DFT results

La2GeCN4F2 (C2/m)
functional: DFT (PBEsol)
remark: doubtful: the cell and its end members may not have kept one structure
E_mix (ref. LaCN2F and LaGeN2F, both Cmcm): 31.65 meV per atom